Calculated properties

Compound, Method, Remark, "Highest energy on the proposed pathway, relative to the vapour-phase reactant [eV]"
the reaction Al(CH3)2F* → Al(CH3)F* + CH3* on Ru(0001), rev-vdW-DF2, "this method missed its lab check; no saddle, as the path falls straight to the products; a reactant or product has no intact minimum", -2.10
O2_ad → 2 O_ad step on the Si-terminated (112) slab of tetragonal WSi2, rev-vdW-DF2, "this method missed its lab check; it probably has a faster way to split; no saddle, as the path falls straight to the products; a reactant or product has no intact minimum", -2.93
the reaction SiHF3* → SiF3* + H* on Rh(111), RPBE//rev-vdW-DF2, it probably has a faster way to split; no saddle was found on the path; the top lies below the separated reactants or products, 0.12
N2O* dissociation to N2* + O* at the (110) surface of molybdenum, rev-vdW-DF2, "this method missed its lab check; it probably has a faster way to split; no saddle, as the path falls straight to the products; a reactant or product has no intact minimum", -2.99
the reaction SiH3OC(CH3)(CHC(CH3)(O))* → SiH2OC(CH3)(CHC(CH3)(O))* + H* on Ni(111), RPBE//rev-vdW-DF2, it probably has a faster way to split; no saddle was found on the path; further bonds break past the saddle, 0.14
reaction Al(EtCp)(CH3)2* → Al(CH3)2* + (EtCp)* on Al/Ni-terminated NiAl(110), RPBE//rev-vdW-DF2, no saddle was found on the path; the top lies below the separated reactants or products, 0.81
surface reaction O2* → 2 O* over the Si-terminated (111) plane of CoSi2, optB88-vdW//rev-vdW-DF2, "the same calculation in rev-vdW-DF2 missed its lab check; it probably has a faster way to split; no saddle, as the path falls straight to the products; a reactant or product has no intact minimum", -2.20
SiH2Cl2* dissociation to SiHCl2* + H* at the (111) surface of iridium, rev-vdW-DF2, "this method missed its lab check; it probably has a faster way to split; no saddle, as the path falls straight to the products; a reactant or product has no intact minimum", -1.20
Al(C2H5)2Br(ads) → Al(C2H5)Br(ads) + C2H5(ads) on Al3Ti(110) with Al termination, RPBE//rev-vdW-DF2, "no saddle, as the path falls straight to the products; a reactant or product has no intact minimum", -0.29
splitting of surface-bound HCl into adsorbed chlorine and hydrogen atoms on N/Ti-terminated TiN(100), r2SCAN+rVV10//rev-vdW-DF2, "the same calculation in rev-vdW-DF2 missed its lab check; no saddle, as the path falls straight to the products; a reactant or product has no intact minimum", -0.34
the reaction Br2* → 2 Br* on Al-terminated γ-TiAl(110), rev-vdW-DF2, "this method missed its lab check; no saddle, as the path falls straight to the products; a reactant or product has no intact minimum", -3.05
Al(CH3)2Br* dissociation to Al(CH3)2* + Br* at the (110) surface of tungsten, r2SCAN+rVV10//rev-vdW-DF2, the same calculation in rev-vdW-DF2 missed its lab check; no saddle was found on the path; a reactant or product has no intact minimum, -2.84